| crystal | space group | case | theory | remark | result |
|---|---|---|---|---|---|
| Cu2SrO3 | Cmmm | - | MACE-MPA-0 (machine-learned potential) | - | V/N 13.7 Å^3/atom |
| MoHfCN | P3m1 | - | PBE | - | D(E) averaged from about 0.2 eV below to about 0.2 eV above EF 0.343 states/eV per atom; average vF 3.634 10⁵ m/s |
| Sn3PbS2Se2 | - | sheet | LDA | doubtful | VBM depth below vacuum 4.25 eV |
| MoW3S4Te4 | Pm | - | r2SCAN | doubtful | D(E) averaged from about 0.4 eV below to about 0.4 eV above EF 0.243 states/eV per atom |
| Mo2STe3 | P3m1 | - | rev-vdW-DF2 | - | length of lattice vector a 3.439 Å; c 13.61 Å |
| AlGaS3(100) surface | C2/m | t_film = 7.6 Å | PBEsol | - | VBM depth below vacuum 6.20 eV |
| Ga5As3Sb2 | Cm | - | PBE | - | ΔHf -0.25 eV/atom |
| CoSi2 | - | (111) film, about 9 Å thick, with Ta for the outermost Si | PBE | - | D(E) averaged from about 0.2 eV below to about 0.2 eV above EF 0.491 states/eV per atom |
| shandite-type Sn2Co3S2 | - | - | PBE | - | calculated gap between the highest occupied and lowest unoccupied levels 0.000 eV |
| ZnCdTe2(11-20) surface | P3m1 | t_film = 6.8 Å | HSE06@PBE | - | VBM depth below vacuum 5.94 eV |
| Hf2GeSiO8 | I-4 | hafnium-site tantalum (site 2 of 2), site fraction 1/4 | HSE06@PBE | - | calculated largest energy gap near the Fermi level 3.847 eV; calculated gap between the highest occupied and lowest unoccupied levels 2.070 eV; cell spin magnetic moment 1 Bohr magnetons; largest on-site spin moment 0.711 Bohr magnetons |
| ZnMg4O5 | R-3m | neutral vacant oxygen site (site 3 of 3), 40-atom supercell | mBJ | - | calculated gap between the highest occupied and lowest unoccupied levels 2.908 eV |